Computed values

formula  symmetry  theory  remark  excess enthalpy over a mechanical mixture of P4/mmm ScPt$_{2}$Ag and P4/mmm ScCo$_{2}$Ag [meV atom⁻¹]
Ag$_{2}$Pt$_{3}$CoSc$_{2}$  No. 69  GGA-PBEsol  doubtful: the cell and its end members may not have kept one structure  11.58